First-principles data

Task: estimate the rev-vdW-DF2 result for solid C8H5F15Si (SMILES CC[Si](C(F)(F)C(F)(F)F)(C(F)(F)C(F)(F)F)C(F)(F)C(F)(F)F) (molecular lattice, space group P212121, primitive-cell Z = 4).
Answer: mean Si-C bond length 1.932 Å, shortest intermolecular F-H contact 2.47 Å, shortest intermolecular F-F contact 2.81 Å and shortest intermolecular F-C contact 3.17 Å